amorphous ternary oxide containing gallium and zinc in a mole ratio of 5 to 1, Ga atom (bonded to 4 O and 1 H; to 5 O without the defect; 2.13 Å from the defect) at an O vacancy holding two H (charge 0; as two H on metals; the missing O was bonded to 3 Ga; nearest metals Ga at 1.8 Å, Ga at 2.1 Å, Ga at 2.2 Å, Ga at 3.1 Å and Zn at 3.4 Å); r²SCAN (remark: such values missed their lab check; a learned potential made the glass); quadrupole coupling C_Q of ⁷¹Ga: 30.5 MHz; field-gradient asymmetry η: 0.65
Ga<sub>2</sub>O<sub>3</sub> in the amorphous phase, Ga atom (bonded to 4 O; 3.55 Å from the defect) at an O vacancy (charge 0; the missing O was bonded to 3 Ga; nearest metals Ga at 1.4 Å, Ga at 1.7 Å, Ga at 2.5 Å, Ga at 3.3 Å and Ga at 3.4 Å); HSE06 on r²SCAN geometries (remark: such values missed their lab check; a learned potential made the glass); quadrupole coupling C_Q of ⁷¹Ga: 16.6 MHz
amorphous In-Ga oxide (In:Ga = 1:5), Ga atom (bonded to 4 O; 3.67 Å from the defect) at an O vacancy (charge 0; the missing O was bonded to 1 In and 2 Ga; nearest metals In at 1.8 Å, Ga at 1.8 Å, Ga at 3.0 Å, Ga at 3.1 Å and Ga at 3.5 Å); r²SCAN (remark: such values missed their lab check; a learned potential made the glass; the sign means little, as η is near 1); quadrupole coupling C_Q of ⁷¹Ga: 19.2 MHz; field-gradient asymmetry η: 0.93
amorphous ternary oxide containing gallium and zinc in a mole ratio of 1 to 1, Ga atom (bonded to 4 O at 1.82 to 1.90 Å) (the higher in coupling of 2 such), pristine, quenched model 6; LAK on r²SCAN geometries (remark: such values missed their lab check; a learned potential made the glass); quadrupole coupling C_Q of ⁷¹Ga: 24.7 MHz